Simulation summary

With DFT-LDA, we obtain for (La, V) co-doped monoclinic ZrO2 (P21/c) with 6.25% La and 6.25% V on the cation sites (σ = 0, single SQS configuration, Zr28La2V2O64) a mean static permittivity (at fixed strain) of 22.2, a lowest principal static permittivity (at fixed strain) of 17.7, a middle principal static permittivity (at fixed strain) of 23.4 and a highest principal static permittivity (at fixed strain) of 25.7.

With r2SCAN meta-GGA, we obtain for (La, Ta):Hf0.5Zr0.5O2, antipolar orthorhombic Pbca, La/(all cations) = 6.25%, Ta/(all cations) = 6.25% (σ = 0, single SQS configuration, Hf14Zr14La2Ta2O64) (remark: not checked against measurements) a shortest edge of the pseudocubic cell of 5.064 Å, a middle edge of the pseudocubic cell of 5.116 Å and a longest edge of the pseudocubic cell of 5.266 Å.

Calculations on the recoil ejection of SiF3 from the surface of Si0.5Ge0.5(100)-(2×1), with one H on each dimer atom, then modified (H replaced by F: 6.5 per nm²) (T = 0 K, supercell area 1.22 nm², outward normal recoil of the whole SiF3 species, with its Si atom 0.98 Å deeper than the topmost atom and 1 Si–Ge bond to the surface) with r2SCAN meta-GGA (remark: Bader's method divides the host's own bonds unreliably) yield a Bader charge of the kicked Si (before the kick) of 2.53 e and a mean Bader charge of the Ge bonded to it (before the kick) of -0.15 e.

Calculations on dissociation of adsorbed SiH2Cl into adsorbed SiHCl and an adsorbed H atom on Si-terminated MnP-type RhSi(011) (axes b < a < c) with harmonic transition-state theory on rev-vdW-DF2 (remark: this method missed its lab check on barriers) yield a log10 of the forward rate constant in s⁻¹ (200 °C) of 9.8, a log10 of the forward rate constant in s⁻¹ (300 °C) of 10.4, a log10 of the forward rate constant in s⁻¹ (400 °C) of 10.9 and a log10 of the backward rate constant in s⁻¹ (300 °C, per site at unit coverages) of 9.4.

Calculations on the removal of one surface atom as H2O(g) on restructured a-Al2O3 with OH groups after adsorption of 1.8 HF molecules per nm² (1.11 nm² surface cell) with r2SCAN+rVV10 (remark: not checked against measurements; a rebuilt layer, which a real surface needn't reach; an upper bound; one patch of a glass that a learned potential made) yield a removal energy (at the easiest site found, with any ligands taken from the surface) of 0.78 eV.

Calculations on PtSiZr (#62) (r²SCAN geometry, b < a < c setting) with r2SCAN with spin–orbit coupling (remark: its Fermi surface is small, so slight doping could change this greatly) yield a ballistic conductance per area (across the (001) plane) of 0.0446 ×10¹⁵ S/m², a ballistic conductance per area (across the (100) plane) of 0.0413 ×10¹⁵ S/m², a ballistic conductance per area (across the (010) plane) of 0.0591 ×10¹⁵ S/m², a ballistic conductance per area (across the (110) plane) of 0.0564 ×10¹⁵ S/m², a ballistic conductance per area (across the (101) plane) of 0.0431 ×10¹⁵ S/m² and a ballistic conductance per area (across the (011) plane) of 0.0565 ×10¹⁵ S/m².

With ωB97M-V//ωB97X-D3(BJ), we obtain for the gas-phase dissociative ionization e⁻ + Si(O)HBr → SiHBr + O⁺ + 2 e⁻ (remark: not checked against measurements) a thermochemical threshold energy at 0 K of 19.70 eV.

Calculations on a zirconium substitutional in diamond-cubic Ge (neutral charge state, relaxed off-site Zr configuration) with PBEsol (partly with r2SCAN force constants) + T-matrix and Boltzmann transport (remark: the same calculation in r2SCAN missed its lab check; from a small supercell, whose images affect the defect strongly; the host's gap nearly or wholly closes in this functional) yield a lattice thermal conductivity at 300 K (1e17 defects/cm³) of 49.8 W/(m K), a lattice thermal conductivity at 300 K (1e18 defects/cm³) of 48.8 W/(m K), a lattice thermal conductivity at 300 K (1e19 defects/cm³) of 42.1 W/(m K), a lattice thermal conductivity at 300 K (1e20 defects/cm³) of 24.5 W/(m K) and a lattice thermal conductivity at 300 K (1e21 defects/cm³) of 8.98 W/(m K).

With scalar-relativistic r2SCAN, we obtain for an isolated system of one neutral selenium atom and one neutral platinum atom (lowest state identified, spin-unrestricted SCF) a net number of unpaired spins (1.5 Å apart) of 2, a net number of unpaired spins (1.6 Å apart) of 2, a net number of unpaired spins (1.8 Å apart) of 2 and a net number of unpaired spins (2 Å apart) of 2.

Calculations on the reaction SiMe3(NMe2) → SiMe3* + NMe2* (SiMe3(NMe2) = (dimethylamino)trimethylsilane) on hydroxylated ZrO2(-111) in the monoclinic phase, with 4.5 bridging OH/nm² (10 Pa gas pressure, 1.33 nm² cell) with transition-state theory on r2SCAN+rVV10 (remark: this method missed its lab check on sticking probabilities; includes a rearrangement of the surface; the product can fall back, so it assumes a further step that takes 1 s; the saddle may be that of another motion; with estimated vibrations) yield a log10 of the net rate per site in s⁻¹, ignoring competing reactions (150 °C) of -6.8, a log10 of the net rate per site in s⁻¹, ignoring competing reactions (250 °C) of -8.4, a log10 of the net rate per site in s⁻¹, ignoring competing reactions (350 °C) of -9.6 and a log10 of the net rate per site in s⁻¹, ignoring competing reactions (450 °C) of -10.5.

With LAK on r2SCAN geometries, we obtain for an O atom (bonded to 1 Ga and 2 Zn; 3.12 Å from the defect) at an O vacancy (charge 0; the missing O was bonded to 1 Ga and 2 Zn; nearest metals Zn at 1.6 Å, Ga at 1.7 Å, Zn at 1.8 Å, Zn at 2.7 Å and Zn at 3.3 Å) in amorphous InGaZnO4 (remark: such values missed their lab check; a learned potential made the glass) a quadrupole coupling C_Q of ¹⁷O of 4.38 MHz.

With transition-state theory on rev-vdW-DF2//r2SCAN+rVV10, we obtain for the reaction O-H* + HfCpCl3 → O-Hf(C5H5)Cl2* + HCl (HfCpCl3 = trichloro(cyclopentadienyl)hafnium) at a full inhibitor layer of (dimethylamino)trimethylsilane (bound by SiMe3(NMe2) + H* → SiC3H9* + C2H7N; 2.5 per nm²), less one molecule per cell, on amorphous HfO2 with 6.7 OH per nm² (1.19 nm² cell, gas at 10 Pa) (remark: not checked against measurements; one patch of a glass that a learned potential made; with estimated vibrations) a Arrhenius activation energy of the reaction from the adsorbed state (250 °C) of 1.07 eV, a log10 of the rate constant of the reaction from the adsorbed state in s⁻¹ (250 °C) of 3.8, a log10 of the reverse rate constant in s⁻¹ (250 °C) of 10.9 and a log10 of the reaction probability per collision (250 °C) of -6.7.

Calculations on a Cl atom (bonded to Si) of intact adsorbed SiCl4 on clean (0001) surface of ruthenium (coverage = 0.99/nm2) with r2SCAN+rVV10 (remark: at best metastable, as a reacted form is lower) yield a bond length Cl-Si of 2.02 Å and a height above the adsorbate-free surface's top heavy atom of 5.4 Å.

With r2SCAN on HSE06 geometries, we obtain for substitutional carbon on the nitrogen site in wurtzite AlN (#186) (charge +1, spin 1, about C1 symmetry, nucleus: N with 4 Al at 1.85 to 1.92 Å, 3.14 Å from the atom with the most spin, mean of 2 alike) (remark: in a test radical the isotropic part was over 25% off the all-electron value) an isotropic ¹⁴N hyperfine coupling a of 2.52 MHz and an axial ¹⁴N hyperfine coupling b (A∥ = a + 2b) of 1.64 MHz.

Calculations on an isolated system of one neutral calcium atom and one neutral zirconium atom (sign convention: + for a positive Zr end, state: lowest found) with scalar-relativistic r2SCAN yield a dipole moment (0.6 Å apart) of 1.61 D, a dipole moment (0.7 Å apart) of 2.85 D, a dipole moment (0.8 Å apart) of 1.98 D, a dipole moment (0.9 Å apart) of 1.17 D, a dipole moment (1 Å apart) of 0.08 D and a dipole moment (1.1 Å apart) of 0.19 D.

With r2SCAN meta-GGA, we obtain for AuHf2 (#139) (r2SCAN-relaxed structure) a mean Fermi velocity of 6.53 ×10⁵ m/s.

Calculations on the complex formed by a silicon vacancy and an antimony substitutional in diamond cubic Si (charge 0, spin 1/2, about Cs symmetry, nucleus: Si with 4 Si at 2.36 Å, 3.83 Å from the atom with the most spin) with DD-PBE0 on HSE06 geometries (remark: the ground state is unsure; the isotropic part lacks core polarization) yield an isotropic ²⁹Si hyperfine coupling a of -24.7 MHz and an axial ²⁹Si hyperfine coupling b (A∥ = a + 2b) of -4.87 MHz.

Calculations on the reaction AlBr3* → AlBr2* + Br* on Al-terminated γ-TiAl(110) with harmonic transition-state theory on optB88-vdW//rev-vdW-DF2 (remark: the same calculation in rev-vdW-DF2 missed its lab check on barriers) yield a log10 of the forward rate constant in s⁻¹ (200 °C) of 11.7, a log10 of the forward rate constant in s⁻¹ (300 °C) of 11.9, a log10 of the forward rate constant in s⁻¹ (400 °C) of 12.0, a log10 of the backward rate constant in s⁻¹ (300 °C, per site at unit coverages) of 11.8 and a log10 of the reaction probability per collision from the gas (300 °C) of 0.0.

Calculations on the gas-phase dissociative ionization e⁻ + Si(CH2Ph)F3 → Si(CH2Ph)F2⁺ (rearranged) + F + 2 e⁻ with r2SCAN-D4//ωB97X-D3(BJ) (remark: not checked against measurements) yield a thermochemical threshold energy at 0 K of 13.66 eV.

With RPBE + transition-state theory with r2SCAN vibrations, we obtain for V_Hf–V_Si complex in HfSi (#62) (remark: the same calculation in r2SCAN missed its lab check on diffusion in compounds) a log10 of the defect's own diffusion coefficient in cm²/s at 300 °C (along b) of -16.6.

With HSE06 on r2SCAN geometries, we obtain for an O atom (bonded to 4 In; 3.52 Å from the defect) at an O vacancy holding two H (charge +2; as one H on metal and a hydroxyl; the missing O was bonded to 4 In; nearest metals In at 2.1 Å, In at 2.2 Å, In at 2.3 Å, In at 2.3 Å and In at 3.4 Å) in a-In–Ga–Zn–O with cation ratio In:Ga:Zn = 10:1:1 (remark: such values missed their lab check; a learned potential made the glass) a quadrupole coupling C_Q of ¹⁷O of 2.05 MHz.

Calculations on a shorted capacitor of tetragonal (P4mm) KNbO3 (001) between IrO2-ended SrIrO3(001) electrodes (17 cation planes thick, ending in KO, cubic perovskite SrIrO3 strained to fit the film, abrupt single-domain model, planes counted from the interface that the polarization points away from) with r2SCAN+rVV10 (remark: not checked against measurements) yield a mean cation Bader charge in cation plane 13 of 0.83 e, a mean cation Bader charge in cation plane 14 of 2.87 e, a mean cation Bader charge in cation plane 15 of 0.83 e, a mean cation Bader charge in cation plane 16 of 2.84 e and a mean cation Bader charge in cation plane 17 of 0.84 e.

With r2SCAN + a Boltzmann size-effect model, we obtain for InPd (#221) (monocrystalline with (110) top facet, current flow in the plane of that facet and normal to [001], zero surface specularity) (remark: not checked against measurements; its bulk resistivity comes from a calculation that missed its lab check) a thin-film resistivity at 295 K (5 nm thick) of 17.4 μΩ cm, a thin-film resistivity at 295 K (10 nm thick) of 13.8 μΩ cm and a thin-film resistivity at 295 K (20 nm thick) of 11.9 μΩ cm.

With r2SCAN meta-GGA, we obtain for an O atom (bonded to 1 In, 1 Ga and 1 Zn; 3.58 Å from the defect) at interstitial H (charge -1; as a hydroxyl; nearest metals Ga at 2.3 Å, In at 2.5 Å, Ga at 2.6 Å, In at 2.8 Å and Ga at 2.9 Å) in a-In–Ga–Zn–O with cation ratio In:Ga:Zn = 1:2:1 (remark: not checked against measurements; a learned potential made the glass; it may ionize in a larger cell; metals trap two of the electrons, and in HSE06 such forms are almost never as stable as charge +1; includes a lasting rearrangement of the glass; without the cell's charged background, about 0.2 eV higher per unit of positive charge; with the core hole its sign may differ) an initial-state O 1s binding-energy shift (relative to its element's mean in the defect-free film) of -0.23 eV and an initial-state O 1s binding-energy shift (relative to the same atom without the defect) of 0.16 eV.